{"compound": "I5LiNa4", "space_group": "R-3m, no. 166", "method": "GGA-PBEsol", "elastic Debye temperature [K]": 165.8}
{"compound": "Ir2RhTe3S6", "space_group": "C2/m", "method": "GGA-PBEsol", "remark": "doubtful: the cell and its end members may not have kept one structure", "energy of mixing from RhTeS2 and IrTeS2 in the R-3m structure [meV/atom]": -0.125}